Calculated properties

With DFT (r2SCAN), we obtain for Sn8Mg16Ge8AsP31 (021) [P1] a surface energy of 0.8 J/m². Calculations on AlFe3Mn4 [Fmmm] with DFT (r2SCAN) yield a volume of 13 Å³ per atom. With DFT (r2SCAN), we obtain for Pb3O4 [P42/mbc] a formation energy of -1.2 eV per atom. When Pb3O4 (P42/mbc) is measured, the formation enthalpy is -718 kJ/mol (298 K). Calculations on Sr2O2F2 [C2/m] with hybrid DFT (HSE06) yield a volume of 16 Å³ per atom. Calculations on Pd2Te (210) [Pnma] with DFT (r2SCAN) yield an adsorption energy of whole H2S in r2SCAN of -0.37 eV. Calculations on InMgTm (11-21) [P-62m] with RPBE yield an adsorption energy of H by RPBE of -0.80 eV. Calculations on Y2SiTe [R-3m] with DFT (r2SCAN) yield a net magnetic moment of 0.0 μB per atom. With a fit to the RPA's screening (on r2SCAN's bands), we obtain for Zn3SeS2 [P3m1] an inverse range of the screening of 1.26 Å⁻¹. Calculations on Pd2BaSb (100) [Pnma] with DFT (r2SCAN) yield an adsorption energy of CO by r2SCAN of -1.456 eV. With hybrid DFT (HSE06), we obtain for Ti2AlO5 [Cmcm] a computed least direct gap of 0.52 eV. Calculations on CdK6Te4 [P6_3mc] with r2SCAN+rVV10 yield a bulk modulus of 16 GPa. Calculations on a neutral Cd vacancy in MgCdZn2Se4 [I-42m] (Cd-rich) with r2SCAN+rVV10 yield a formation energy of 3.9 eV. With DFT (r2SCAN), we obtain for the (121) facet of strontium diiodide (SrI2) [Pbca] an ionization potential of 6.4 eV. With DFT (r2SCAN), we obtain for Ti2ZnIn [P4/mmm] a density of 6.60 g/cm³, an energy above competing phases of -14 meV/atom, a cohesive energy of 3.59 eV/atom and a states at Fermi level of 0.26 per eV per atom. Calculations on Bi2Pd3S2 [C2/m] with DFT (r2SCAN) yield a shear modulus of 15 GPa and a Young's modulus of 40 GPa. Calculations on Sc4Hf12H [P3m1] (no spin) with DFT (r2SCAN) yield a density of 10.60 g/cm³, a cohesive energy of 5.66 eV/atom and a states at Fermi level of 0.638 per eV per atom.